Within DD-PBE0 on HSE06 geometries, Cu on the In site (Cu_In) in cubic In2O3 (charge -1, spin 1/2, on the In site with 6 O at a mean 2.19 Å, about C2 symmetry, nucleus: In with 6 O at 2.13 to 2.27 Å, 3.41 Å from the atom with the most spin, mean of 2 alike) is found to have an e²Qq/h of ¹¹⁵In of 153 MHz and a ∫(ρ↑ − ρ↓) dV over the atom's Voronoi cell of 0.000 electrons.